First-principles data

At the r²SCAN level, Cl3CsLi2 in Immm shows a reduction limit V_red (vs. Li) of 0.00 V, a specific capacity for lithium removal in the first oxidation step of 212 mAh/g and a first-step Li uptake capacity of 0 mAh/g.